r2SCAN gives orthorhombic Rh6Ga5Si (space group Immm) an electronic density of states at the Fermi level N(EF) of 0.32 per eV per atom. r2SCAN gives trigonal Sr2NiCu3Si2 (space group P3m1) an intraband plasma frequency of 4.41 eV, an rms Fermi velocity ⟨v_F²⟩^(1/2) of 5.90 ×10⁵ m/s, an interconnect figure of merit ρλ of 17.5 ×10⁻¹⁶ Ω m², a ħω_p,min of 1.99 eV, a maximum plasma energy ħω_p of 5.22 eV and a ρλ product along the best axis of 13.0 ×10⁻¹⁶ Ω m². r2SCAN gives tetragonal Ho2Ti3Si4 (space group P41212) a mean Ho Bader volume of 15.9 Å³, a mean Ti Bader volume of 11.5 Å³ and a mean Si Bader volume of 23.2 Å³. r2SCAN predicts that tetragonal Cr4Mn3 (space group I4/mmm) has a distance between nearest chromium atoms of 2.60 Å and a shortest Cr–Mn bond length of 2.61 Å. r2SCAN gives hexagonal Mn4GeC2As (space group P-6m2) a volume of 11.4 Å³ per atom. r2SCAN predicts that rhombohedral Lu(OH)3 (space group R-3) has an electron density-of-states effective mass of 0.47 m0, a conduction band effective density of states Nc at 300 K of 8.1e+18 cm^-3, a splitting between the lowest and second-lowest conduction bands of 1.89 eV, an effective mass of a hole (m*h) of 3.0 m0, an effective hole mass for density of states calculations of 14 m0 and a Nv at 300 K of 1.3e+21 cm^-3. r2SCAN+U+rVV10 gives rhombohedral LiV3Cl8 (space group R-3m) a computed electronic band gap of 0.00 eV. r2SCAN gives tetragonal TiPdPt2 (space group P4/mmm) a Pd quadrupolar coupling constant CQ (absolute value) of 97.6 MHz and a highest Pd NQR frequency of 29.3 MHz.